Computed values

Calculations on strontium substituting for aluminum in ordered Ga0.75Al0.25P (space group P-43m, cubic) (atomically ordered alloy) with HSE06 yield a distance from the Sr atom to its nearest neighbour, P (charge +1) of 2.78 Å, a displacement of the Sr atom from the lattice site (charge +1) of 0.62 Å, a distance from the Sr atom to its nearest neighbour, P (charge 0) of 2.77 Å, a displacement of the Sr atom from the lattice site (charge 0) of 0.47 Å, a distance from the Sr atom to its nearest neighbour, P (charge -1) of 2.75 Å and a displacement of the Sr atom from the lattice site (charge -1) of 0.11 Å.